| crystal | symmetry | case | functional | remark | result |
|---|---|---|---|---|---|
| wurtzite AlN | P63mc | Ca on Al's site next to Hf on Al's site, in its lowest form at each charge | HSE06 | not checked against measurements | minimum principal component of the elastic dipole tensor for q = 0 (positive = expansive) 19.3 eV; intermediate principal elastic dipole component, charge 0 (sign convention: positive = expansive) 30.6 eV; highest principal component of the elastic dipole tensor, P_max (charge state 0, positive for expansion of the host) 30.6 eV |
| wurtzite GaN | P63mc | F on N's site next to Zn on Ga's site, in its lowest form at each charge | HSE06 | not checked against measurements | minimum eigenvalue of the elastic dipole tensor P(q = +1), electron chemical potential at the VBM (positive for a defect that expands the host) 6.3 eV; elastic dipole P_mid (intermediate eigenvalue, positive for outward expansion of the crystal), charge +1, EF = VBM 9.3 eV; largest eigenvalue of the defect force-dipole tensor at charge +1, with the Fermi level at the valence band edge (positive when the defect expands the lattice) 9.3 eV |
| α-Al2O3 | R-3c | interstitial C, in its lowest form at each charge | HSE06 | a doubtful state; not checked against measurements | minimum eigenvalue of the elastic dipole tensor P(q = -2), electron chemical potential at the VBM (positive for a defect that expands the host) 3.4 eV; elastic dipole P_mid (intermediate eigenvalue, positive for outward expansion of the crystal), charge -2, EF = VBM 33.1 eV; largest eigenvalue of the defect force-dipole tensor at charge -2, with the Fermi level at the valence band edge (positive when the defect expands the lattice) 38.2 eV |
| bixbyite In2O3 | - | defect pair of Ti at the In position and Mg at the In position (Ti_In–Mg_In), most stable configuration of each charge state | r²SCAN | not checked against measurements | minimum principal component of the elastic dipole tensor for q = 0 (positive = expansive) -14.0 eV; intermediate principal elastic dipole component, charge 0 (sign convention: positive = expansive) -13.2 eV; highest principal component of the elastic dipole tensor, P_max (charge state 0, positive for expansion of the host) -12.5 eV |